First-principles data

According to SCAN, the point defect Re_i[0] in trigonal AcMgO6Re [P312] (27-atom supercell) (remark: doubtful: the moment doesn't fit the electron count, so bands are partly filled on this k-mesh) has a net spin moment of the cell of 1.148 μB and a largest spin moment on one atom of 0.752 μB.

According to MS0, the point defect Vac_As[0] (site 3 of 4) in rhombohedral Al5As6In [R3] (24-atom supercell) (remark: doubtful) has a net spin moment of the cell of 1.001 μB.

At the r²SCAN+rVV10 level, the point defect Vac_Mn[0] (site 1 of 2) in triclinic F2MgMn2O8P2 [P-1] (30-atom supercell) shows a net spin moment of the cell of 3 μB and a largest spin moment on one atom of 2.632 μB.

According to DFT-PBEsol, a neutral N vacancy (6-fold site) in Ca3MnN3 [Cmcm] (56-atom cell) (remark: doubtful: the moment doesn't fit the electron count, so bands are partly filled on this k-mesh) has a net spin moment of the cell of 1.201 μB and a largest spin moment on one atom of 1.388 μB.

According to WC, a neutral Li interstitial in hexagonal LaH3O3 [P63/m] (28-atom cell) has a net spin moment of the cell of 0.999 μB and a largest spin moment on one atom of 0.086 μB.

According to DFT-r2SCAN, the point defect Cu_Ca in cubic Br3Ca3P [Pm-3m] (x_Cu = 8.33%) (remark: doubtful: the moment doesn't fit the electron count, so bands are partly filled on this k-mesh) has a net spin moment of the cell of 0.852 μB and a largest spin moment on one atom of 0.351 μB.

At the WC level, Mg substituting for V in α-V2O5 [Pmmn] (25% Mg) shows a net spin moment of the cell of 1 μB and a largest spin moment on one atom of 0.317 μB.

According to DFT (LDA), Bi substituting for Hf (next to 6 Se) in a sheet of Hf3Zr2S4Se6 (1 in 6) (remark: doubtful) has a net spin moment of the cell of 0.294 μB and a largest spin moment on one atom of 0.024 μB.